Simulation summary

With r²SCAN, we obtain for Ni4Zr3 (R-3, #148) an average QTAIM atomic volume of Zr of 13.7 Å³ and an average QTAIM atomic volume of Ni of 16.7 Å³.
Calculations on Ag2Ba3Ge4 (C2/m, #12) with r²SCAN yield an average QTAIM atomic volume of Ba of 28.7 Å³, an average QTAIM atomic volume of Ag of 27.0 Å³ and an average QTAIM atomic volume of Ge of 29.3 Å³.
Calculations on Rh2CoYB (P4/mmm, #123) with r²SCAN yield an average QTAIM atomic volume of Y of 13.3 Å³, an average QTAIM atomic volume of Co of 13.2 Å³, an average QTAIM atomic volume of Rh of 18.1 Å³ and an average QTAIM atomic volume of B of 7.2 Å³.
Calculations on ThNF (R-3m, #166) with r²SCAN yield an average QTAIM atomic volume of Th of 18.5 Å³, an average QTAIM atomic volume of N of 15.7 Å³ and an average QTAIM atomic volume of F of 13.0 Å³.
Calculations on AuRh2La2 (P4/mbm, #127) with r²SCAN yield an average QTAIM atomic volume of La of 20.6 Å³, an average QTAIM atomic volume of Rh of 21.7 Å³ and an average QTAIM atomic volume of Au of 26.8 Å³.
Calculations on Al9CaSr2 (R-3m, #166) with r²SCAN yield an average QTAIM atomic volume of Sr of 19.3 Å³, an average QTAIM atomic volume of Ca of 15.3 Å³ and an average QTAIM atomic volume of Al of 22.7 Å³.
With r²SCAN, we obtain for Hf4AuN2S (P-6m2, #187) an average QTAIM atomic volume of Au of 25.7 Å³, an average QTAIM atomic volume of Hf of 12.7 Å³, an average QTAIM atomic volume of N of 12.2 Å³ and an average QTAIM atomic volume of S of 19.7 Å³.
With r²SCAN, we obtain for W2TiScC3 (Cm, #8) an average QTAIM atomic volume of Sc of 9.1 Å³, an average QTAIM atomic volume of Ti of 8.8 Å³, an average QTAIM atomic volume of W of 15.9 Å³ and an average QTAIM atomic volume of C of 11.5 Å³.